compound, symmetry, case, method, electron effective mass [electron masses]
monoclinic WMo2S6, Cm, -, r2SCAN+D4, 0.64
orthorhombic Li3AgS2, Ibam, -, DFT (r2SCAN), 0.45
rhombohedral potassium calcium iodide, R3c, carriers: both, HSE06 with spin-orbit coupling where it matters, 0.33
TlReO4, I41/a, -, r2SCAN+rVV10, 1.35
tetragonal ZnGa2GeN4, I-42m, -, DFT (r2SCAN), 0.19
CdGa2I2Br6, P-3, -, DFT (r2SCAN), 0.36
NaAlSnS4, I-4, -, DFT (r2SCAN), 0.57
tetragonal CaSnP2, I-42d, -, DFT (r2SCAN), 0.88
tetragonal CuTlSi2P4, I-4, -, DFT (r2SCAN), 0.38
CrAsS, Pmn21, -, r2SCAN+rVV10, 0.83
Cu2WS4, P-42m, -, r2SCAN+D4, 1.11
monoclinic InGa3Se4, Pm, -, r2SCAN+rVV10, 0.14